1. V_O–Al complex (2 Al in place of 2 Hf adjacent to the vacancy) near the HfO₂/SiO₂ interface (both amorphous), z = 1.2 Å into amorphous HfO₂, with z = 0 at interface 1: TASK (remark: one site in one model; a metastable level in HSE06; the glass itself may hold the carrier; a nearby site is lower; a lower state of another sort isn't counted; involves a charge at which the stack's own anions bond to each other; the same calculation in HSE06 missed its lab check) defect level (+2/+1) above E_V of a-HfO₂ 0.57 eV
2. V_O with added H near the a-HfO₂/a-Al₂O₃ interface, z = 5.5 Å into amorphous HfO₂, with z = 0 at interface 1: TASK (remark: one site in one model; the passivant doesn't stay bonded at the defect; includes a wider rearrangement of the stack; an unsure charge correction; the same calculation in HSE06 missed its lab check) defect level (+3/+1) above E_V of a-HfO₂ 2.63 eV